Q: What does r²SCAN ΔSCF on HSE06 geometries give for a Si atom (bonded to 4 Si at 2.34 to 2.39 Å; 2.3 Å from the defect's centre; 1.5 Å into the Si from the interface) at an O vacancy with added H (charge +1; 1.3 Å into the Si from the interface) in a stack of SiO2/Si(001) (model 2) (remark: atoms' shifts narrowly missed their lab check; one small model of the interface; the frozen core made Si's shifts 12% too large in test molecules)?
A: The change in the same atom's Si 2p binding energy on introducing the defect is -0.23 eV.